Simulation summary

Q: What does HSE06 give for NbPd2Al (P4/mmm) (at 8 GPa)?
A: The calculated E_gap is 0.00 eV.

Q: What does evGW0@r²SCAN give for PbHg4Se4Te (I-4m2)?
A: The calculated E_gap is 0.32 eV.

Task: estimate the PBEsol result for InGa2Al3Sb6 (P3m1) (remark: doubtful: the gap is so narrow that the bands may be crossed or inverted).
Answer: calculated E_gap 0.05 eV

Task: estimate the HSE06 result for Li2ZnGeS2Se2 (C2).
Answer: calculated E_gap 2.80 eV

Task: estimate the vdW-DF3-opt2 result for MgCdPd3Si (R3m) (+0.8% uniaxial deformation along [1-100]).
Answer: calculated E_gap 0.00 eV

Q: What does HISS give for AlB2N2P (P3m1)?
A: The calculated E_gap is 0.00 eV.

Q: What does mBJ give for Sc2S2Se (Immm) (-1% uniaxial deformation along [001])?
A: The calculated E_gap is 1.82 eV.

Task: estimate the LDA result for baddeleyite (zirconia).
Answer: calculated E_gap 3.46 eV
In the lab, it shows a band gap of 5.83 eV (monoclinic, direct).

Q: What does AM05 give for LaAuGa2 (R-3m) ((0001) in-plane biaxial strain of +3%)?
A: The calculated E_gap is 0.00 eV.

Q: What does HSE06 give for RbTlCuAuI4 (C2) (+1% uniaxial strain along [100], other dimensions held)?
A: The calculated E_gap is 3.71 eV.

Q: What does DD-r²SCANH give for hexagonal gallium(III) sulfide (P6_1) ((0001) in-plane biaxial strain of -2%)?
A: The calculated E_gap is 3.50 eV.
In the lab, unstrained Ga2S3 (α) shows a band gap of 3.42 eV (77 K, transmission and reflectivity).

Q: What does GFN1-xTB (tight binding) give for Ti2MoS5Se (P3m1) (remark: doubtful: it relaxed to a cell whose proportions differ from the given one's by over 8%)?
A: The calculated E_gap is 0.00 eV.

Task: estimate the r²SCAN+D4 result for In2Al3As2Sb3 (R3m) (-3% biaxial strain in the (0001) plane).
Answer: calculated E_gap 0.70 eV

Task: estimate the HSE06 result for NaLa2TaS3O3 (Pc).
Answer: calculated E_gap 3.21 eV

Task: estimate the HSE06 result for Cd4SnTe5 (Immm).
Answer: calculated E_gap 0.00 eV

Task: estimate the LDA result for MgZnTe2 (P-4m2) (+1.2% uniaxial strain along [001]).
Answer: calculated E_gap 1.73 eV

Task: estimate the HSE06 result for LaPt2CuSi2 (P-3m1) (on the lattice of LaPt2PdSi2).
Answer: calculated E_gap 0.00 eV

Task: estimate the PBEsol result for ordered Hg0.25Mg0.75S (R3m).
Answer: calculated E_gap 1.19 eV

Q: What does SG4 give for NaAg3Br3I (P4/mmm)?
A: The calculated E_gap is 0.41 eV.

Q: What does HSE06 give for TiRu4Al3 (P4/mmm)?
A: The calculated E_gap is 0.00 eV.

Task: estimate the HSE06 result for Sr2PdPtGe6 (Amm2).
Answer: calculated E_gap 0.00 eV

Q: What does HSE03 give for Pd2In3 (P-3m1) ((0001) in-plane biaxial strain of -2.4%)?
A: The calculated E_gap is 0.00 eV.

Q: What does HSE06 give for SiGe2 (Pnnm)?
A: The calculated E_gap is 0.00 eV.

Q: What does rVV10 give for Mo3S2Se4 (P-3m1)?
A: The calculated E_gap is 0.00 eV.